monoclinic LaS2 | DFT (r2SCAN) | electron density of states mass: 0.45 m_e | effective density of conduction states at 300 K: 7.6e+18 per cm³ | distance to the next conduction band: 1.16 eV | hole mass: 0.56 m_e | hole density of states mass: 2.0 m_e | effective density of valence states at 300 K: 6.8e+19 per cm³
TlUH2F8 (space group No. 2) | r²SCAN+rVV10 | electron density of states mass: 23 m_e | effective density of conduction states at 300 K: 2.8e+21 per cm³ | distance to the next conduction band of its spin: 0.01 eV | distance to the conduction bottom of the other spin: 0.11 eV | hole density of states mass: 29 m_e | effective density of valence states at 300 K: 4e+21 per cm³
K9Eu3Si12O32F2 (space group No. 2) | DFT (r2SCAN) | electron density of states mass: 16 m_e | effective density of conduction states at 300 K: 1.6e+21 per cm³ | distance to the next conduction band of its spin: 0.05 eV | distance to the conduction bottom of the other spin: 0.00 eV | hole density of states mass: 14 m_e | effective density of valence states at 300 K: 1.4e+21 per cm³
KCdZn2(BO3)2F (space group No. 163) | DFT (r2SCAN) | electron density of states mass: 0.47 m_e | effective density of conduction states at 300 K: 8.1e+18 per cm³ | distance to the next conduction band: 0.44 eV | hole mass: 3.6 m_e | hole density of states mass: 11 m_e | effective density of valence states at 300 K: 9.6e+20 per cm³
PdS2O7 (space group No. 14) | DFT (r2SCAN) | electron density of states mass: 19 m_e | effective density of conduction states at 300 K: 2e+21 per cm³ | distance to the next conduction band of its spin: 0.00 eV | hole mass: 6.6 m_e | hole density of states mass: 7.3 m_e | effective density of valence states at 300 K: 4.9e+20 per cm³
RbCrP2Se5S2 (space group No. 5) | r²SCAN+rVV10 | electron density of states mass: 8.3 m_e | effective density of conduction states at 300 K: 6e+20 per cm³ | distance to the next conduction band of its spin: 0.01 eV | hole mass: 7.4 m_e | hole density of states mass: 8.8 m_e | effective density of valence states at 300 K: 6.5e+20 per cm³
Np(P2S6)2 (space group No. 88) | DFT (r2SCAN) | electron density of states mass: 18 m_e | effective density of conduction states at 300 K: 2e+21 per cm³ | distance to the next conduction band of its spin: 0.00 eV | distance to the conduction bottom of the other spin: 0.97 eV | hole mass: 3.1 m_e | hole density of states mass: 5.3 m_e
K2MnPO3F4 (space group No. 14) | r²SCAN+U | electron density of states mass: 16 m_e | effective density of conduction states at 300 K: 1.6e+21 per cm³ | distance to the next conduction band of its spin: 0.15 eV | hole mass: 8.9 m_e | hole density of states mass: 10 m_e | effective density of valence states at 300 K: 8.1e+20 per cm³
Rb3Ba2PaO6 (space group C2/m) | DFT (r2SCAN) | electron density of states mass: 4.7 m_e | effective density of conduction states at 300 K: 2.6e+20 per cm³ | distance to the next conduction band: 0.15 eV | hole mass: 2.2 m_e | hole density of states mass: 5.3 m_e | effective density of valence states at 300 K: 3e+20 per cm³
thallium mercury neptunium bromide (Tl2HgNpBr6) (space group No. 146) | r²SCAN+rVV10 | electron density of states mass: 14 m_e | effective density of conduction states at 300 K: 1.3e+21 per cm³ | distance to the next conduction band of its spin: 0.00 eV | distance to the conduction bottom of the other spin: 0.58 eV | hole mass: 2.0 m_e | hole density of states mass: 1.6 m_e
cesium lead cerium selenide (Cs2PbCeSe4) (space group No. 10) | r²SCAN+rVV10 | electron density of states mass: 21 m_e | effective density of conduction states at 300 K: 2.4e+21 per cm³ | distance to the next conduction band: 0.01 eV | hole mass: 0.91 m_e | hole density of states mass: 1.3 m_e | effective density of valence states at 300 K: 3.7e+19 per cm³
CaSb3O4Br3 (space group No. 107) | r²SCAN+rVV10 | electron density of states mass: 0.50 m_e | effective density of conduction states at 300 K: 8.8e+18 per cm³ | distance to the next conduction band: 0.36 eV | hole mass: 1.7 m_e | hole density of states mass: 3.6 m_e | effective density of valence states at 300 K: 1.7e+20 per cm³
Rb3Sc(AsO4)2 (space group No. 164) | DFT (r2SCAN) | electron density of states mass: 0.66 m_e | effective density of conduction states at 300 K: 1.3e+19 per cm³ | distance to the next conduction band: 0.52 eV | hole mass: 4.9 m_e | hole density of states mass: 10 m_e | effective density of valence states at 300 K: 8.3e+20 per cm³
bismuth telluride (Bi2Te3) (space group No. 167) | r²SCAN+rVV10 | electron density of states mass: 0.87 m_e | effective density of conduction states at 300 K: 2e+19 per cm³ | distance to the next conduction band: 0.25 eV | hole mass: 0.75 m_e | hole density of states mass: 1.2 m_e | effective density of valence states at 300 K: 3.3e+19 per cm³ [observed: Bi2Te3 (R-3m): hole mass 0.2 m_e (300 K)]
Ra4CaCu2O6(CO3) (space group No. 38) | DFT (r2SCAN) (remark: Its Cu is formally divalent, but has no moment here. Opposed spins weren't tried, and may lie lower and have a far wider gap, so this state and its values may be false) | electron density of states mass: 2.1 m_e | effective density of conduction states at 300 K: 7.5e+19 per cm³ | distance to the next conduction band: 2.70 eV | hole mass: 4.0 m_e | hole density of states mass: 5.7 m_e | effective density of valence states at 300 K: 3.5e+20 per cm³
Rb2HPO4·2H2O (space group P21/c) | DFT (r2SCAN) | electron density of states mass: 0.49 m_e | effective density of conduction states at 300 K: 8.6e+18 per cm³ | distance to the next conduction band: 0.72 eV | hole mass: 46 m_e | hole density of states mass: 22 m_e | effective density of valence states at 300 K: 2.5e+21 per cm³
Yb(BH4)2 (space group No. 70) | DFT (r2SCAN) | electron density of states mass: 0.53 m_e | effective density of conduction states at 300 K: 9.8e+18 per cm³ | distance to the next conduction band: 0.88 eV | hole density of states mass: 34 m_e | effective density of valence states at 300 K: 5e+21 per cm³ | distance to the next valence band: 0.00 eV
sodium samarium yttrium sulfide (Na3SmY2S6) (space group No. 12) | DFT (r2SCAN) | electron density of states mass: 1.4 m_e | effective density of conduction states at 300 K: 4.2e+19 per cm³ | distance to the next conduction band: 0.39 eV | hole mass: 1.2 m_e | hole density of states mass: 2.5 m_e | effective density of valence states at 300 K: 1e+20 per cm³
rhombohedral NaNbO3 (space group No. 161) | DFT (r2SCAN) | electron density of states mass: 3.2 m_e | effective density of conduction states at 300 K: 1.4e+20 per cm³ | distance to the next conduction band: 0.00 eV | hole mass: 3.6 m_e | hole density of states mass: 14 m_e | effective density of valence states at 300 K: 1.3e+21 per cm³
Li2AgAsSe4 (space group I-4) | r²SCAN+rVV10 | electron density of states mass: 1.8 m_e | effective density of conduction states at 300 K: 6e+19 per cm³ | distance to the next conduction band: 2.05 eV | hole mass: 1.3 m_e | hole density of states mass: 3.3 m_e | effective density of valence states at 300 K: 1.5e+20 per cm³
In2PaBr6 (space group P21/c) | r²SCAN+rVV10 | electron density of states mass: 8.7 m_e | effective density of conduction states at 300 K: 6.4e+20 per cm³ | distance to the next conduction band of its spin: 0.00 eV | distance to the conduction bottom of the other spin: 0.43 eV | hole density of states mass: 11 m_e | effective density of valence states at 300 K: 8.8e+20 per cm³
barium strontium calcium telluride (Ba3Sr2CaTe6) (space group No. 12) | r²SCAN+rVV10 | electron density of states mass: 0.94 m_e | effective density of conduction states at 300 K: 2.3e+19 per cm³ | distance to the next conduction band: 0.44 eV | hole mass: 0.67 m_e | hole density of states mass: 0.83 m_e | effective density of valence states at 300 K: 1.9e+19 per cm³
Sr3B2S6 (space group No. 12) | DFT (r2SCAN) | electron density of states mass: 1.7 m_e | effective density of conduction states at 300 K: 5.6e+19 per cm³ | distance to the next conduction band: 0.22 eV | hole mass: 0.67 m_e | hole density of states mass: 1.3 m_e | effective density of valence states at 300 K: 3.5e+19 per cm³
BiReO4(OH)2 (space group No. 1) | DFT (r2SCAN) | electron density of states mass: 2.3 m_e | effective density of conduction states at 300 K: 9e+19 per cm³ | distance to the next conduction band: 0.29 eV | hole mass: 1.8 m_e | hole density of states mass: 3.4 m_e | effective density of valence states at 300 K: 1.6e+20 per cm³
sodium barium manganese fluoride (Na2BaMnF6) (space group No. 146) | r²SCAN+U | electron density of states mass: 0.35 m_e | effective density of conduction states at 300 K: 5.1e+18 per cm³ | distance to the next conduction band of its spin: 2.59 eV | distance to the conduction bottom of the other spin: 0.41 eV | hole density of states mass: 23 m_e | effective density of valence states at 300 K: 2.7e+21 per cm³
Cs2La4Cu4S9 (space group C2/m) | r²SCAN+rVV10 | electron density of states mass: 1.4 m_e | effective density of conduction states at 300 K: 4.2e+19 per cm³ | distance to the next conduction band: 1.06 eV | hole mass: 1.7 m_e | hole density of states mass: 2.1 m_e | effective density of valence states at 300 K: 7.5e+19 per cm³
K2UGeO6 (space group No. 84) | DFT (r2SCAN) | electron density of states mass: 43 m_e | effective density of conduction states at 300 K: 7e+21 per cm³ | distance to the next conduction band: 0.00 eV | hole mass: 4.5 m_e | hole density of states mass: 6.4 m_e | effective density of valence states at 300 K: 4e+20 per cm³
TlSO3Cl (space group No. 166) | DFT (r2SCAN) | electron density of states mass: 3.3 m_e | effective density of conduction states at 300 K: 1.5e+20 per cm³ | distance to the next conduction band: 0.53 eV | hole mass: 7.7 m_e | hole density of states mass: 27 m_e | effective density of valence states at 300 K: 3.4e+21 per cm³
Ra2Cu(OH)6 (space group No. 14) | DFT (r2SCAN) | electron density of states mass: 9.6 m_e | effective density of conduction states at 300 K: 7.5e+20 per cm³ | distance to the next conduction band of its spin: 0.00 eV | distance to the conduction bottom of the other spin: 1.53 eV | hole mass: 9.0 m_e | hole density of states mass: 4.5 m_e
Cs-Rb-Sc-Bi compound Cs2RbScBi2 (space group No. 72) | r²SCAN+rVV10 | electron density of states mass: 0.36 m_e | effective density of conduction states at 300 K: 5.4e+18 per cm³ | distance to the next conduction band: 0.21 eV | hole mass: 0.70 m_e | hole density of states mass: 1.2 m_e | effective density of valence states at 300 K: 3.3e+19 per cm³
thallium zinc palladium fluoride (TlZnPdF6) (space group No. 74) | DFT (r2SCAN) | electron density of states mass: 11 m_e | effective density of conduction states at 300 K: 9.4e+20 per cm³ | distance to the next conduction band of its spin: 0.39 eV | hole mass: 3.0 m_e | hole density of states mass: 8.4 m_e | effective density of valence states at 300 K: 6.1e+20 per cm³
Ba3S4Br2 (space group No. 15) | r²SCAN+rVV10 | electron density of states mass: 3.0 m_e | effective density of conduction states at 300 K: 1.3e+20 per cm³ | distance to the next conduction band: 0.12 eV | hole mass: 2.3 m_e | hole density of states mass: 2.6 m_e | effective density of valence states at 300 K: 1e+20 per cm³